Computed values

CuTa4Ge in No. 97 by DFT (r2SCAN) -> PDOS(EF) of tantalum 5d orbitals per eV per atom of Ta 0.63, PDOS(EF) of copper 3d orbitals per eV per atom of Cu 0.17, PDOS(EF) of germanium 4s orbitals per eV per atom of Ge 0.007, PDOS(EF) of germanium 4p orbitals per eV per atom of Ge 0.066
WNCl3 in No. 2 by r2SCAN+rVV10 -> first-neighbor distance r(W–N) 1.71 Å, first-neighbor distance r(W–Cl) 2.28 Å
Fe3VSc2 in No. 194 by DFT (r2SCAN) -> local magnetic moment on Sc -0.55 Bohr magnetons, local magnetic moment on V -1.90 Bohr magnetons, local magnetic moment on Fe 2.41 Bohr magnetons
VO(SeO4) in C2/c by DFT (r2SCAN) -> largest on-site spin moment (sphere-integrated) 0.78 Bohr magnetons, relative energy of the lowest-lying non-altermagnetic spin structure (lowest altermagnet taken as zero) -2.7 meV per magnetic atom